Simulation summary

Ni6PGaSn (P-6)
functional: PBE
near-Fermi-level density of states (DOS, window half-width ≈ 0.4 eV): 0.325 states/eV per atom
E_mix (ref. Ni6PSn2 and Ni6PGa2, both P-62m): -0.192 meV atom⁻¹

orthorhombic YNbV5Sn6 intermetallic (Cmm2)
functional: PBEsol
near-Fermi-level density of states (DOS, window half-width ≈ 0.4 eV): 0.649 states/eV per atom

ScRu (R-3m), under +2% of biaxial strain in the (111) plane
functional: revPBE
near-Fermi-level density of states (DOS, window half-width ≈ 0.4 eV): 0.819 states/eV per atom

hexagonal MoAl5 intermetallic (P6322), substitutional Cd impurity at the Al site (site 2 of 3), on 1 of 30 sublattice sites
functional: r2SCAN
near-Fermi-level density of states (DOS, window half-width ≈ 0.4 eV): 0.222 states/eV per atom

trigonal TaMoS2Se2 (P3m1), substitutional Cl impurity at the S site (next to 3 Ta), on 1 of 8 sublattice sites
functional: vdW-DF-C09
near-Fermi-level density of states (DOS, window half-width ≈ 0.4 eV): 0.255 states/eV per atom

cubic copper telluride (CuTe2) (Pa-3), neutral Cu antisite on the Te site, simulation box of 24 atoms
functional: PBE
near-Fermi-level density of states (DOS, window half-width ≈ 0.4 eV): 0.541 states/eV per atom

hexagonal rhenium carbide (Re2C) (P63/mmc), substitutional Ag impurity at the Re site, 6.25% Ag-doped
functional: LAK
near-Fermi-level density of states (DOS, window half-width ≈ 0.4 eV): 0.329 states/eV per atom

Cu2Cd Laves phase (P63/mmc)
functional: PBE+D4
near-Fermi-level density of states (DOS, window half-width ≈ 0.4 eV): 0.354 states/eV per atom

rhombohedral titanium aluminum carbide (Ti3AlC) (R-3m), substitutional B impurity at the C site, on 1 of 7 sublattice sites
functional: PBEsol
near-Fermi-level density of states (DOS, window half-width ≈ 0.4 eV): 0.627 states/eV per atom

TiNiSi2 (P4/mmm)
functional: PBEsol
near-Fermi-level density of states (DOS, window half-width ≈ 0.4 eV): 0.496 states/eV per atom

orthorhombic calcium copper phosphide (Ca2Cu6P5) (Fmmm)
functional: rev-vdW-DF2
near-Fermi-level density of states (DOS, window half-width ≈ 0.4 eV): 0.207 states/eV per atom

MoN (P63/mmc), O substituting for N, 25% O
functional: PBEsol
near-Fermi-level density of states (DOS, window half-width ≈ 0.4 eV): 0.567 states/eV per atom